Simulation summary

β-Si₃N₄, silicon-vacancy pair (SiN–VN), on the N site with 3 Si neighbours at a mean 1.73 Å and the N site with 3 Si neighbours at a mean 1.74 Å, net spin 0 μB at charge +2 and 1 μB at charge +1, in a metastable form at charge +1 by DFT-HSE06 (remark: such energies were too low in their lab check) => E_em^vert (e⁻ capture, initial q = +2) 2.00 eV, vertical optical transition energy for electron ionization at q = +1 3.88 eV, classical (Franck-Condon) emission energy for radiative hole capture at charge +1 1.88 eV, vertical photoionization energy for hole emission from charge state +2 3.77 eV
C2* decomposition to 2 C* over RhAl(110) with mixed Al–Rh termination by RPBE//rev-vdW-DF2 (remark: only an estimate, as no saddle converged) => E_TS − E_IS, with the adsorbed reactant as initial state 3.08 eV
dimerized Si₀.₅Ge₀.₅(100)-(2×1) with all dimer atoms singly capped by hydrogen, etch step (*Ge)(*GeH)(*Si)SiH + H2O(g) → (*Ge)(*GeH)SiH(OH) + *SiH (H2O breaking the Si-Si back bond), at the Si that starts bonded to H at 1.49, Si at 2.36, Ge at 2.40 and Ge at 2.45 Å, whose 2.36 Å bond breaks, 1.22 nm² cell by RPBE//r2SCAN+rVV10 (remark: not checked against measurements; one random arrangement of the alloy) => energy change on adsorption of the intact reactant (negative if bound) 0.13 eV, energy of the product state with respect to the non-interacting reactants 0.24 eV, reaction energy ΔE at the best site identified (product minus isolated reactants) 0.20 eV
4H-SiC in P6₃mc, nitrogen-nitrogen pair (Nᵢ–Nᵢ), 4H polytype, charge +1, spin 1/2, about C1 symmetry, nucleus: Si with 2 N at 1.67 to 1.73 Å and 3 C at 1.79 to 2.24 Å, 1.67 Å from the atom with the most spin by r2SCAN on HSE06 geometries (remark: this charge is never the stable one) => spin density integrated over the atom's Voronoi cell 0.006 electrons
two-atom system of uncharged Cu and Ba in free space, lowest electronic state found, relative to the separate atoms by scalar-relativistic LDA (remark: not checked against measurements) => two-body interaction energy at 0.7 Å separation 731.7 eV, two-body interaction energy at 0.8 Å separation 434.2 eV, two-body interaction energy at 0.9 Å separation 258.1 eV, two-body interaction energy at 1 Å separation 156.2 eV, two-body interaction energy at 1.1 Å separation 96.88 eV, two-body interaction energy at 1.2 Å separation 61.26 eV
α-cristobalite SiO₂(101) with 4.9 Q³ silanols/nm², C atom (bonded to 3 H and Al; C-Al 1.94 Å) of intact adsorbed AlMe2Cl, coverage 0.61 per nm² by r2SCAN on r2SCAN+rVV10 geometries => ground-state Bader charge of C -0.76 e, q_Bader(C) with the core hole (hole charge included) -1.38 e, Bader electron gain ΔN of the adsorbate in response to core ionization (overestimates the transferred charge) 0.06
H₃PO₄-mediated Si–N bond scission in the SiCN model cluster Si(NH₂)₃-N(CH₃)SiH₃ in water, 3 further explicit waters, etchant at 1 mol/L, an alternative to the lowest path found, associative path by ωB97M-V/SMD//B3LYP-D4 (remark: this method missed its lab check; ωB97M-V's Si-N barriers are far below those from measured etch rates) => overall free-energy barrier ΔG‡ (25 °C, largest climb from the reactants or any earlier minimum) 27.8 kJ mol⁻¹
low-density a-InGaZnO₄ model with ρ = 4.75 g·cm⁻³, Ga atom (bonded to 4 O; 3.03 Å from the defect) at an O vacancy holding one H (charge -1; as H on metal; the missing O was bonded to 2 In and 1 Ga; nearest metals Ga at 1.8 Å, In at 2.2 Å, Zn at 2.7 Å, Ga at 3.0 Å and In at 3.2 Å) by HSE06 on r2SCAN geometries (remark: such values missed their lab check; a learned potential made the glass; it may ionize in a larger cell; metals trap two of the electrons, and in HSE06 such forms are almost never as stable as charge +1) => C_Q(⁷¹Ga) 16.0 MHz
Au in Fm3̄m, isolated [110] wire in vacuum, 1.52 nm in diameter,, 30 atoms per repeat by RPBE on rescaled r2SCAN geometries (remark: not checked against measurements) => energy per atom relative to the bulk crystal at 0 K 0.183 eV/atom, surface excess energy based on nominal area at 0 K 0.61 J m-2
neutral hydrolysis of the Ge–H bond of SiGe in aqueous media (cluster model: GeH₂(SiH₃)–H), 3 further explicit waters, in pure water, direct path with no adduct by LC-ωPBE-D3(BJ)/SMD//B3LYP-D4 (remark: this method missed its lab check) => free energy of the pre-reaction complex with respect to the isolated reactants at 25 °C 21.4 kJ mol⁻¹, free energy barrier measured from the isolated reactants at 25 °C for forming Ge–O and breaking Ge–H with 4 H transfers 189.5 kJ mol⁻¹, G_rel of the product complex (25 °C, reference: infinitely separated reactants) 26.0 kJ mol⁻¹
amorphous Ga-Zn oxide (Ga:Zn = 1:5), Zn atom (neighbours O at 1.93, 1.94 and 2.00 Å; nearest metal Zn at 2.88 Å; 1.99 Å from the defect) at an O vacancy holding one H (charge 0; as H on metal; the missing O was bonded to 1 Ga and 3 Zn; nearest metals Ga at 1.7 Å, Zn at 2.0 Å, Zn at 2.0 Å, Zn at 2.2 Å and Zn at 3.1 Å) by LAK on r2SCAN geometries (remark: not checked against measurements; a learned potential made the glass; the isotropic part lacks core polarization; this form is never the stable one in HSE06) => ⁶⁷Zn isotropic hyperfine parameter A_iso 90.0 MHz, principal value of A(⁶⁷Zn) with the smallest magnitude 80.0 MHz, intermediate-magnitude ⁶⁷Zn A-tensor principal component 84.0 MHz, principal ⁶⁷Zn hyperfine coupling constant of largest magnitude 108 MHz
COH* dissociation into OH* and C* on the Si/Ti-terminated Ti₅Si₃(0001) surface by r2SCAN+rVV10//rev-vdW-DF2 (remark: the same calculation in rev-vdW-DF2 missed its lab check; run without spin, with rev-vdW-DF2's change with spin added; the program warned about an electronic state) => E_TS − E_IS, with the adsorbed reactant as initial state 0.50 eV